With PBE0-D3(BJ)//ωB97X-D3(BJ), we obtain for the gas-phase ion-pair formation e⁻ + AlCl(SMe) → Al(SMe)⁺ + Cl⁻ + e⁻ (remark: not checked against measurements) a thermodynamic threshold (T = 0 K) of 8.03 eV.
Calculations on the reaction CF3OO(g) + e⁻ → CF3O⁻(g) + O(g) (parent molecule: trifluoromethylperoxyl radical) with PBE0-D3(BJ)//ωB97X-D3(BJ) (remark: not checked against measurements) yield a thermodynamic threshold (T = 0 K) of -1.70 eV.
With B2GP-PLYP-D3(BJ)//ωB97X-D3(BJ), we obtain for the gas-phase dissociative ionization e⁻ + ZnMe(SiMe3) → Zn(SiMe3)⁺ + CH3 + 2 e⁻ (remark: not checked against measurements) a thermodynamic threshold (T = 0 K) of 8.75 eV.
Calculations on the gas-phase dissociative electron attachment e⁻ + BMe2(PH3) → BMe(PH3) + CH3⁻ with r2SCAN-D4//ωB97X-D3(BJ) (remark: not checked against measurements; a ground state's spin is unsure) yield a thermodynamic threshold (T = 0 K) of 3.73 eV.
Calculations on the gas-phase dissociative electron attachment e⁻ + InMe2(O2CH) → InMe(O2CH) + CH3⁻ with B2GP-PLYP-D3(BJ)//ωB97X-D3(BJ) (remark: not checked against measurements) yield a thermodynamic threshold (T = 0 K) of 2.77 eV.
With ωB97M-V//ωB97X-D3(BJ), we obtain for the gas-phase dissociative electron attachment e⁻ + GaMe2(NC4H8) → GaMe(NC4H8) + CH3⁻ (ligand: pyrrolidino) (remark: not checked against measurements) a thermodynamic threshold (T = 0 K) of 3.25 eV.
Calculations on gas-phase negative ion formation via e⁻ + ZrOBr → ZrO + Br⁻ with PBE0-D3(BJ)//ωB97X-D3(BJ) (remark: not checked against measurements; a ground state's spin is unsure) yield a thermodynamic threshold (T = 0 K) of 0.99 eV.
With ωB97M-V//ωB97X-D3(BJ), we obtain for gas-phase negative ion formation via e⁻ + VO2 → VO + O⁻ (remark: not checked against measurements; unsure, as CCSD(T) disagrees) a thermodynamic threshold (T = 0 K) of 3.88 eV.